Computed values

reaction Mo(PhMe)2(g) + 3 (CH3)3CNH2(g) → Mo(s) + 3 CH3C(CH2)CH3(g) + 3 CH3CN(g) + 4 C2H4(g) by ωB97M(2) with measured sublimation enthalpies (remark: the same calculation in ωB97M-V missed its lab check) → reaction enthalpy at 298 K 5.84 eV